DFT results

According to r2SCAN meta-GGA, CaBi2S2F4 (I4/mmm) has an average Ca Bader charge of 1.70 e, an average Bi Bader charge of 1.75 e, an average S Bader charge of -0.96 e and an average F Bader charge of -0.82 e. According to r2SCAN meta-GGA, Hf5Sb9 (P4/n) has an average Hf Bader charge of 1.50 e and an average Sb Bader charge of -0.83 e. At the r2SCAN+rVV10 level, Ba<sub>2</sub>NpSe<sub>4</sub> (Pbam, #55) shows a local magnetic moment on Np of 3.05 μ_B. According to r2SCAN+U, Ba<sub>4</sub>Mn<sub>3</sub>CmO<sub>12</sub> (C2/m, #12) has a Ba 5p orbital occupancy per atom of 5.9, a barycentre of the filled part of the Ba 5p band referenced to the valence band edge E<sub>v</sub> of -11.17 eV, a Mn 3d orbital occupancy per atom of 4.8, a barycentre of the filled part of the Mn 3d band referenced to the valence band edge E<sub>v</sub> of -4.02 eV, a Cm 6d electron count per atom (filled states) of 1.6 and a centre of the filled Cm 6d band with respect to the valence band maximum of -3.33 eV. According to r2SCAN meta-GGA, AuCHf<sub>2</sub>Ti (P4/mmm, #123) has a C11 of 380 GPa, a C12 of 76.7 GPa, a C13 of 77.6 GPa, a C33 of 369 GPa, a C44 of 98.4 GPa and a C66 of 98.8 GPa. According to r2SCAN meta-GGA, NTi<sub>3</sub>Zn (P6<sub>3</sub>/mmc, #194) has an average Ti Bader charge of 1.14 e, an average Zn Bader charge of -1.54 e and an average N Bader charge of -1.87 e. At the r2SCAN meta-GGA level, Ag<sub>2</sub>Ba<sub>4</sub>N (I4/mmm, #139) shows a g(E<sub>F</sub>) of 0.52 per eV per atom. According to r2SCAN meta-GGA, Cu<sub>2</sub>LuNaP<sub>2</sub> (P-3m1, #164) has a Bader volume averaged over Na sites of 9.2 Å3, a Bader volume averaged over Lu sites of 13.7 Å3, a Bader volume averaged over Cu sites of 16.0 Å3 and a Bader volume averaged over P sites of 25.0 Å3. At the r2SCAN meta-GGA level, Cu<sub>5</sub>GeZn<sub>2</sub> (I4/mmm, #139) shows a g(E<sub>F</sub>) of 0.24 per eV per atom. According to r2SCAN + SOC, Br<sub>2</sub>O<sub>11</sub>Te<sub>4</sub>Zr<sub>2</sub> (P-1, #2) has a spin splitting of the valence band of 0.00 meV, a linear-in-k valence-band spin-splitting parameter of 0.00 eV Å, a conduction-band spin splitting of 0.00 meV and a spin-splitting parameter α of the conduction band of 0.00 eV Å. According to r2SCAN meta-GGA, AgPd<sub>9</sub>Ta<sub>2</sub> (P4/mmm, #123) has a Bader volume averaged over Ta sites of 12.8 Å3, a Bader volume averaged over Pd sites of 15.8 Å3 and a Bader volume averaged over Ag sites of 15.6 Å3. At the r2SCAN meta-GGA level, Pd<sub>2</sub>Pt<sub>5</sub>Zr (Fmmm, #69) shows a CIE L* of 86, an a* (CIELAB colour) of -2, a b* of 3 and a C*<sub>ab</sub> of 4.